ScRhAu2 (100) surface (I-4m2, No. 119), 4.0 Å thick film; BLYP (remark: doubtful: it includes the strain energy of another functional's geometry); γ_surf 1.1 J/m²
HgAlSCl (11-20) surface (P3m1, No. 156), 9.1 Å thick film; HISS+SOC (remark: doubtful: it includes the strain energy of another functional's geometry); γ_surf 0.2 J/m²
ZrAu2Al2 (100) surface (P4/nmm, No. 129), 4.1 Å thick film; PBEsol; γ_surf 1.4 J/m²
CaBiO3 (010) surface (P21/c, No. 14), 12.0 Å thick film; PBEsol; γ_surf 0.6 J/m²
YNi2Sb2 (100) surface (P4/nmm, No. 129), 4.4 Å thick film; PBEsol; γ_surf 0.8 J/m²
PtAg3Zn4 (110) surface (P4/mmm, No. 123), 4.1 Å thick film; r²SCAN; γ_surf 1.1 J/m²
ReGaSi (P4/nmm), (110) surface, 6.7 Å film; WC (remark: doubtful: it includes the strain energy of another functional's geometry); γ_surf 2.2 J/m²
BaCaS2 (11-20) surface (P63/mmc, No. 194), 4.2 Å thick film; HSE06; γ_surf 0.5 J/m²
Pt6Ga8Si (R-3), (0001) surface, 10.5 Å film; r2SCAN+SOC (remark: doubtful: it includes the strain energy of another functional's geometry); γ_surf 1.2 J/m²
WRu2Ga (110) surface (P4/mmm, No. 123), 4.2 Å thick film; PET-OMAD-S (machine-learned potential); γ_surf 2.2 J/m²
Sr2Cu2Zn (100) surface (Immm, No. 71), 4.2 Å thick film; PET-OMat-S (machine-learned potential); γ_surf 0.5 J/m²
Ca5Se4Te (001) surface (I4/m, No. 87), 9.0 Å thick film; PBEsol; γ_surf 0.4 J/m²
MgLaNO (Pca21), (100) surface, 11.4 Å film; SevenNet-l3i5 (machine-learned potential); γ_surf 0.8 J/m²
Hf3TiP4 (11-20) surface (P3m1, No. 156), 7.2 Å thick film; r²SCAN; γ_surf 1.8 J/m²
TiTa2Mo (Immm), (010) surface, 4.6 Å film; PET-MAD-S 1.6 (machine-learned potential); γ_surf 2.5 J/m²
Ba2InO3F (P4/nmm), (100) surface, 10.4 Å film; MACE-MPA-0 (machine-learned potential); γ_surf 0.7 J/m²